DFT results

r2SCAN run on rhombohedral Sr3Rh7B2 (R-3m) finished: width of hyperbolic range = 0.00 eV, mean interband ε2 from 800 to 2500 nm = 48
r2SCAN run on orthorhombic Y3Ag4Al4 (Immm) finished: shear modulus = 45.3 GPa, Young's modulus = 115 GPa, Poisson ratio = 0.27, density = 5.88 g/cm³, hydrostatic bulk modulus = 78.8 GPa, universal anisotropy index = 0.77